PET-OMat-S (machine-learned potential) run on ReW2O9 (space group P-3m1), uniaxial [11-20] strain of -3%, laterally clamped finished: energy difference ΔE with respect to the unstrained lattice = 16.04 meV atom⁻¹, axial stress under uniaxial loading (tensile positive) = -12.36 GPa